HSE06 with r²SCAN's spin-orbit shift run on monolayer WSeTe stacked on monolayer ZrS2 (remark: unreliable, as it has next to no gap) finished: computed band gap Eg of the bottom layer = 1.98 eV, computed band gap Eg of the top layer = 1.49 eV
HSE06 with r²SCAN's spin-orbit shift run on monolayer SnSe2 stacked on monolayer PbI2 finished: computed band gap Eg of the bottom layer = 2.54 eV, computed band gap Eg of the top layer = 1.45 eV